First-principles data

a-SiO2 (4.1 OH nm⁻²) with adsorbed Mo(CO)5 formed from Mo(CO)6 by release of CO, reaction Mo(CO)5* + H2 → Mo(CO)5(H2) (which leaves the surface), 1.45 nm² slab cell, gas phase at 10 Pa by transition-state theory on rev-vdW-DF2//r2SCAN+rVV10 (remark: not checked against measurements; one patch of a glass that a learned potential made; the slab has a lower form) -> Arrhenius activation energy of the surface reaction starting from the adsorbed state at 250 °C 0.45 eV, log10 k_fwd (k_fwd in s⁻¹, adsorbed reactant) at 250 °C 6.4, log10(k_rev/s⁻¹) at 250 °C 10.4, EA (Arrhenius) for volatile product desorption at 250 °C 0.60 eV, lg(k_des/s⁻¹) for gaseous product desorption, T = 250 °C 12.2, log10 of the reactive sticking probability at 250 °C -4.6
bare Ru(0001), reaction HfI4 → HfI3* + I* at a full inhibitor layer of acetic acid (bound by AcOH → C2H3O2* + ½ H2; 7.6 per nm²), less one molecule per cell,, 1.57 nm² cell, gas at 10 Pa by transition-state theory on optB88-vdW//r2SCAN+rVV10 (remark: not checked against measurements; from a constrained structure, not a true saddle; the top may be a constrained point on the way into the layer; with estimated vibrations) -> Arrhenius activation energy of the surface reaction starting from the adsorbed state at 250 °C 0.78 eV, log10 k_fwd (k_fwd in s⁻¹, adsorbed reactant) at 250 °C 5.8, log10(k_rev/s⁻¹) at 250 °C -7.7, log10 of the reactive sticking probability at 250 °C -7.3
a-Si3N4 slab terminated by NH2 (4.3 nm⁻²) and NH (4.3 nm⁻²), reaction N-H* + Hf(OtBu)4 → N-Hf(OtBu)3* + tBuOH (Hf(OtBu)4 = tetrakis(tert-butoxo)hafnium) at a full inhibitor layer of butanal (bound by butanal → C4H8O*; 0.9 per nm²), 1.16 nm² slab cell, gas phase at 10 Pa by transition-state theory on rev-vdW-DF2//r2SCAN+rVV10 (remark: not checked against measurements; an unconfirmed saddle; crowded by its periodic images; its edge-sharing tetrahedra may be unusually reactive; one patch of a glass that a learned potential made; the slab has a lower form; with estimated vibrations) -> Arrhenius activation energy of the surface reaction starting from the adsorbed state at 250 °C 0.70 eV, log10 k_fwd (k_fwd in s⁻¹, adsorbed reactant) at 250 °C 3.2
pristine W(110), reaction HfCp(NMe2)3 → C11H22HfN3* + H* (by C-H scission; HfCp(NMe2)3 = (cyclopentadienyl)tris(dimethylamido)hafnium) at a full inhibitor layer of iodoethane (bound by EtI → C2H4* + I* + ½ H2; 2.7 per nm²), less one molecule per cell,, 1.48 nm² slab cell, gas phase at 10 Pa by transition-state theory on optB88-vdW//r2SCAN+rVV10 (remark: not checked against measurements; an unconfirmed saddle; the inhibitors move aside, over an unknown barrier; the reference layer relaxed to a lower form; with estimated vibrations) -> Arrhenius activation energy of the surface reaction starting from the adsorbed state at 250 °C 0.76 eV, log10 k_fwd (k_fwd in s⁻¹, adsorbed reactant) at 250 °C 5.8, log10(k_rev/s⁻¹) at 250 °C 0.8, log10 of the reactive sticking probability at 250 °C -5.9